Formula & Space group & System & Theory & Remark & Result \\
\hline
Co3SeGe2S & R3m & in the unit cell of Co3SeSn2S & PBEsol & - & DOS near EF (about ±0.2 eV) 0.730 states/eV per atom; spin polarisation of the electronic states near the Fermi level 18.51 %; maximum local spin moment 0.169 μB \\
BaSrZrSnO6 & Pmmm & - & PBEsol & doubtful & directional harmonic mean hole mass ⟨1/mh*⟩⁻¹ 1.129 m0 \\